DFT results

We ran HSE on CaO3Zn2 (Immm) (at 10 GPa) and found that its calculated band-gap energy is 3.1 eV.
When CdGeRb2Te4 (I-42m) (on the lattice of Cs2CdGeTe4) is calculated with GGA-PBEsol, the calculated band-gap energy is 0.7 eV.
We ran optB86b-vdW on C14H8Se2 (P21/c) and found that its calculated band-gap energy is 2.3 eV.
When Cr5CuSe8 (F-43m) (-2.4% biaxial strain in the (001) plane) is calculated with PBEsol+DMFT, the calculated band-gap energy is 0.0 eV.
When PdPt3Sn2Y2 (P3m1) is calculated with r²SCAN+SOC, the calculated band-gap energy is 0.0 eV.
We ran HISS on LiLuRhSb (F-43m) (on the lattice of LiScRhSb) and found that its calculated band-gap energy is 1.2 eV.
When Cu2MnSSe3Si (Cm) is calculated with PBE0, the calculated band-gap energy is 2.7 eV.
When Al8As3Sb5 (R3m) (R3m order with 25% unlike pairs) is calculated with HSE, the calculated band-gap energy is 1.3 eV.
When Hf3Pd2Ni2P4 (Pm) is calculated with HSEsol, the calculated band-gap energy is 0.0 eV.
We ran HSE on Cd4Se3Te3Zn2 (Cm) and found that its calculated band-gap energy is 1.4 eV.
We ran r²SCAN on Cr2CuTe4 (Fd-3m) (spins parallel) and found that its calculated band-gap energy is 0.0 eV.
We ran GGA-PBEsol on Fe2La3O3P2 (I4/mmm) (+1.5% shear strain between [100] and [001]) and found that its calculated band-gap energy is 0.0 eV.